According to LAK on r2SCAN geometries, a Zn atom (with a share of the trapped electrons; neighbours O at 1.98, 1.99 and 2.02 Å; nearest metal In at 2.66 Å; 4.3 Å from the defect) at interstitial H (charge -1; as a hydroxyl; nearest metals Ga at 2.5 Å, In at 2.6 Å, In at 2.9 Å, Ga at 2.9 Å and In at 3.0 Å) in amorphous InGaZnO4 of low density (5.24 g/cm³) (remark: such values missed their lab check; a learned potential made the glass; metals trap two of the electrons, and in HSE06 such forms are almost never as stable as charge +1; includes a lasting rearrangement of the glass) has an electric quadrupole interaction constant C_Q(⁶⁷Zn) of 10.7 MHz and an asymmetry parameter η of the electric field gradient tensor of 0.74.